| crystal | space group | case | functional | result |
|---|---|---|---|---|
| CaFe4Sb12 skutterudite | - | ferromagnetic (110) planes stacked antiferromagnetically | DFT-PBEsol | density of states within about 0.4 eV of the Fermi level 0.872 states/eV per atom; largest spin moment on one atom 0.448 μB; energy relative to the ferromagnetic start 18.73 meV per Fe atom |
| CO2 phase III | - | - | PET-MAD-S 1.6+D3(BJ) (machine-learned potential) | lowest optical phonon at the zone centre (negative if imaginary) 60.39 cm⁻¹ |
| tetragonal Rb2LiAuH6 | #139 | - | DFT (LDA) | mean electron mass 0.64 electron masses |
| rhombohedral TaVS2Se2 | #160 | at the lattice parameters of TaMoS2Se2 | rev-vdW-DF2 | density of states within about 0.2 eV of the Fermi level 0.680 states/eV per atom; spin polarisation near the Fermi level -24.48 %; largest spin moment on one atom 0.747 μB |